We ran MACE-MPA-0 (machine-learned potential) on TaAg6Sb [P4/mmm] (remark: without LO-TO splitting) and found that its highest zone-center phonon is 136 cm⁻¹. We ran HSE06 on tetragonal Mg₄LiBa₃ [P4/mmm] and found that its calculated band gap is 0.0 eV. When tetragonal SnFeMg [P4/nmm] (moments aligned in the same direction) is calculated with BLYP, the density of states within about 0.4 eV of the Fermi level is 0.692 states/eV per atom, the spin polarisation near the Fermi level is -39.46 % and the largest spin moment on one atom is 2.544 μB. We ran SevenNet-0 (machine-learned potential) on tetragonal Co₄VSc₃ [P4/mmm] and found that its bulk modulus is 165 GPa.